First-principles data

formula & symmetry & system & method & Einstein frequency along the stiffest axis (all other atoms fixed) [cm-1] & middle principal Einstein frequency of the atom with the rest of the lattice held fixed [cm-1] & Einstein wavenumber along the softest principal axis (all other atoms fixed) [cm-1] \\
\hline
polar orthorhombic HfO2 & Pca21, orthorhombic & pair made of a nitrogen dopant on an oxygen site and an yttrium dopant on a hafnium site (N_O–Y_Hf), charge +1, at a 3-fold site of O, C1 symmetry, atom: the defect's N, with 1 O, 2 Hf and 1 Y as neighbours & DFT (r2SCAN) & 819 & 583 & 350 \\
2H-WSe2 & - & pair made of a niobium dopant on a tungsten site and a phosphorus dopant on a selenium site (Nb_W–P_Se), 2H polytype, at the measured lattice, charge 0, Cs symmetry, atom: the defect's P, with 2 W and 1 Nb as neighbours & DFT (r2SCAN) & 356 & 344 & 325 \\
zinc-blende ZnS & F-43m, cubic & pair made of a zinc-site vacancy and hydrogen in an interstitial position (V_Zn–H_i), charge -1, C3v symmetry, atom: the defect's H, with 1 S as neighbours & DFT (r2SCAN) & 2462 & 554 & 553 \\
c-In2O3 & - & pair made of a molybdenum dopant on an indium site and interstitial oxygen (Mo_In–O_i), charge +1, C1 symmetry, atom: the defect's O, with 1 Mo, 2 In and 4 O as neighbours & DFT (r2SCAN) & 733 & 484 & 279 \\